formula & system & method & remark & W-O distance in the transition state (breaking bond) [Å] & net Bader charge on the adsorbate in the transition state [e] & zero-point correction to the forward barrier [eV] \\
\hline
fragmentation of adsorbed WO2Cl2 into adsorbed WOCl2 and one oxygen adatom on the Si-terminated (112) face of tetragonal WSi2 with silicon predeposited at an areal density of 14.5 atoms/nm² & 1.24 nm² cell & rev-vdW-DF2 & the saddle has no imaginary mode on a rigid slab; the search may have missed a lower arrangement of the layer; the saddle is mainly another motion than the bond's breaking & 2.18 & -1.59 & -0.02 \\